Computed values

When a surface Si atom (bonded to 3 Si, and to N of the adsorbate; 1.4 Å below the adsorbate-free surface's top heavy atom) beside reacted Sn(NMe2)4 (split into C6H18FN3Sn (with F from the slab, with no bond to the surface) and C2H6N (on Si)) on Si(100)-(2×1), with one F on each dimer atom (coverage 0.85 per nm²) is calculated with PBEsol ΔSCF on r2SCAN+rVV10 geometries (remark: its lab check passed, but had no case like this; other products may be lower), the EB(Si 2p3/2) (adsorbate-free surface E_vac = 0, calibrated to one experimental line) is 105.99 eV and the Si 2p3/2 binding energy shift relative to the substrate peak is 0.36 eV. We ran HSE06 ΔSCF on r2SCAN+rVV10 geometries on a Si atom (in C8H23OSb2Si2; bonded to 3 C and Sb; one of 2 alike) of the adsorbed product of the step O-Sb(OEt)2* + Sb(SiMe3)3 → O-Sb(OEt)(Sb(SiMe3)2)* + SiMe3(OEt) (earlier: Sb(OEt)3 binds at O-H and loses OEt as EtOH) on low-cristobalite SiO2 (101) facet terminated by single silanols at 4.9/nm² (coverage 0.61 per nm²) (remark: its lab check passed, but had no case like this; the product may have lower forms; less sure, as electrons probably drifted into a level that the hole pulls down) and found that its EB(Si 2p3/2) (adsorbate-free surface E_vac = 0, calibrated to one experimental line) is 105.75 eV and its Si 2p3/2 binding energy shift relative to the substrate peak is -2.95 eV. When a surface Si atom (bonded to 3 N, and to O of the adsorbate; 0.2 Å below the adsorbate-free surface's top heavy atom) beside reacted iPrOH (split into C3H7O (on Si) and H (on N)) on bare (0001) face of beta-Si3N4 (coverage 0.67 per nm²) is calculated with r2SCAN ΔSCF on r2SCAN+rVV10 geometries (remark: its lab check passed, but had no case like this; the surface is metastable, as it has a lower form; other products may be lower), the EB(Si 2p3/2) (adsorbate-free surface E_vac = 0, calibrated to one experimental line) is 107.25 eV, the Si 2p3/2 binding energy shift relative to the substrate peak is 0.44 eV, the initial-state contribution to the Si 2p3/2 core-level shift relative to the substrate peak is 0.18 eV and the core-hole screening contribution to the Si 2p3/2 BE shift relative to the substrate signal is 0.26 eV.